Simulation summary

Q: What does GFN1-xTB (tight binding) give for Ag₄ICl₃ (Pm-3m, no. 221)?
A: The calculated band gap is 1.45 eV.

Task: estimate the HSE result for Be₄Zn₄S₅Se₃ (P3m1, no. 156).
Answer: calculated band gap 3.24 eV

Q: What does GGA-PBEsol give for lanthanum indium silicide (LaInSi₂) (P-3m1, no. 164) (-4.5% biaxial strain in the (11-20) plane, other dimensions held) (remark: without LO-TO splitting)?
A: The top optical phonon is 378 cm-1.

Task: estimate the PET-OMAD-S+D3(BJ) (machine-learned potential) result for calcium magnesium bismuth chloride (CaMgBiCl) (R-3m, no. 166).
Answer: bulk modulus 42 GPa

Task: estimate the GGA-PBEsol result for K6OTe2 (Fm-3m).
Answer: calculated smallest direct gap 1.420 eV

Task: estimate the HSE result for K₃CuC₄N₄ (R3c, no. 161).
Answer: calculated band gap 5.63 eV

Task: estimate the r²SCAN result for TaRh2Zn (P4/mmm).
Answer: energy of formation -0.54 eV/atom

Task: estimate the r²SCAN result for Ba₄Se₂BrCl₃ (Cm, no. 8) (on the lattice of Sr4Se2BrCl3).
Answer: lowest optical phonon at the zone centre (negative if imaginary) 33.65 cm⁻¹, mean electronic relative permittivity 3.797 and long-wavelength refractive index (mean over directions) 1.949

Q: What does DSH give for Mg3V2O8 (Cmce) (+0.5% biaxial strain in the (100) plane)?
A: The calculated smallest direct gap is 6.817 eV.
In the lab, unstrained Mg3V2O8 (Cmce) shows an optical gap of 3.85 eV (fundamental absorption boundary, optical absorption).

Task: estimate the HSE result for MgHgPb₂As₃P (P1, no. 1).
Answer: energy of formation -0.06 eV/atom

Task: estimate the LDA result for CuNCO (Cmcm, no. 63).
Answer: mean electron mass 0.52 m_e

Task: estimate the LDA result for Mo2PtAu (Cmmm) (on the lattice of Nb2PtAu).
Answer: density of states within about 0.2 eV of the Fermi level 1.038 states/eV per atom and mean Fermi velocity 3.399 10⁵ m/s

Q: What does r²SCAN give for vanadium boride (VB₂) (R-3m, no. 166) (remark: without LO-TO splitting)?
A: The top optical phonon is 733 cm-1.

Task: estimate the r²SCAN result for CaInN (P4/nmm).
Answer: bulk modulus 77 GPa

Task: estimate the GGA-PBEsol result for Ta3NbV2N6 (P-6).
Answer: lowest optical phonon at the zone centre (negative if imaginary) 157.9 cm⁻¹, resistivity from phonons at 300 K (in the basal plane) 18.18 μΩ cm, resistivity from phonons at 300 K (along c) 20.37 μΩ cm, electron-phonon coupling constant λ 0.143 and electrons' mean free path at 300 K 18.80 nm

Task: estimate the r²SCAN result for SrSbBiO6 (P312) (-1.5% uniaxial strain along [11-20]).
Answer: static permittivity 9.8